Computed values

formula  symmetry  theory  valence-band hole effective mass within the ab plane [m₀]  hole eff. mass (c direction) [m₀]
SrSeO4  I41/a  r2SCAN  8.8  8.8